Calculated properties

crystal	space group	theory	remark	result
Pnma Sb2Se3(100)/P-43m Cu3VSe4(110)	-	r²SCAN+rVV10	-	work of separation per unit area 0.471 J/m^2; minimum atom–atom distance between film and substrate 2.35 Å; interface dipole potential step ΔV -0.358 eV
Al in contact with AlGaAs2(110)	-	r²SCAN with HSE06 band edges	this method failed a lab check: a barrier's change between two contacts on one III–V crystal; this method failed a lab check: a barrier's change between two nitrides or other such compounds on Si or Ge	Schottky barrier to the conduction band 0.883 eV; Schottky barrier to the valence band 0.856 eV
P4/nmm NaMgAs(001) on Fdd2 Sr3As4(010)	-	r²SCAN+rVV10	-	work of separation per unit area 0.446 J/m^2; minimum atom–atom distance between film and substrate 2.83 Å; interface dipole potential step ΔV -0.589 eV
Pm-3m LaAlO3(110)/Cc Cu2SnS3(010) heterojunction	-	r²SCAN+rVV10 with HSE06 band edges	-	valence band offset (LaAlO3 relative to Cu2SnS3) -2.97 eV; conduction band offset (LaAlO3 relative to Cu2SnS3) 1.29 eV
Fddd TiSi2(010)/I4/mmm Nd2O2Te(102)	-	r²SCAN+rVV10	this method failed a lab check: work of separation	work of separation per unit area 1.07 J/m^2
Ni(001)/corundum-structured In2O3(0001)	-	r²SCAN+rVV10 with HSE06 band edges	-	Schottky barrier to the conduction band -0.545 eV
Fm-3m Pd(110) on F-43m BP(110)	-	r²SCAN+rVV10 with HSE06 band edges	this method failed a lab check: a barrier's change between two metals on one substrate	Schottky barrier to the conduction band 1.29 eV; Schottky barrier to the valence band 0.662 eV
P63/mmc MoSe2(0001)/R-3m Ba2NF(10-14)	-	r²SCAN+rVV10	-	work of separation per unit area 0.600 J/m^2; minimum atom–atom distance between film and substrate 3.37 Å; interface dipole potential step ΔV 1.99 eV
Fd-3m Si(111)/R-3 BiI3(0001)	-	r²SCAN+rVV10	-	work of separation per unit area 1.01 J/m^2; minimum atom–atom distance between film and substrate 2.51 Å; interface dipole potential step ΔV -0.756 eV
P-3m1 La2O3(0001)/I-42d CuGaSe2(101)	-	r²SCAN+rVV10	-	work of separation per unit area 0.656 J/m^2; minimum atom–atom distance between film and substrate 1.84 Å; interface dipole potential step ΔV -0.736 eV
Fm-3m KI(100)/C2/c Y2MoO6(100)	-	r²SCAN+rVV10	-	work of separation per unit area 0.583 J/m^2; minimum atom–atom distance between film and substrate 2.52 Å; interface dipole potential step ΔV -0.784 eV
a-HfO2 covered by Ni	-	r2SCAN	a learned potential made the glass	work function Φ of the detached electrode 4.34 eV; rigid work of separation 2.05 J/m^2
I-42d CuAlSe2(101)/P41212 SiO2(100)	-	r²SCAN+rVV10	-	minimum atom–atom distance between film and substrate 1.67 Å
I41/a CaZnF4(112)/Pmn21 Ag3PS4(010) heterojunction	-	r²SCAN+rVV10 with HSE06 band edges	-	valence band offset (CaZnF4 relative to Ag3PS4) -3.90 eV; conduction band offset (CaZnF4 relative to Ag3PS4) 1.62 eV
Pnma AlO2H(100)/Fm-3m BaS(100) heterojunction	-	r²SCAN+rVV10 with HSE06 band edges	-	valence band offset (AlO2H relative to BaS) -2.74 eV; conduction band offset (AlO2H relative to BaS) 2.04 eV
RaCa2O3	#164	DD-r²SCANH with spin-orbit coupling	-	calculated band-gap energy 4.75 eV